* Ti(0001) (clean surface), surface Ti atom (bonded to H and 9 Ti; 0.1 Å below the adsorbate-free surface's top heavy atom; one of 3 alike) beside reacted SiMe2(NMe2)2 (split into C4H10NSi (on Ti), 2 × H (on Ti) and C2H6N (on Ti)), areal coverage of 0.84 per square nanometer: r2SCAN+rVV10 (remark: other products may be lower) d(Ti–H) 1.89 Å, length of the shortest titanium–titanium bond 2.76 Å, d_max(Ti–Ti) 2.99 Å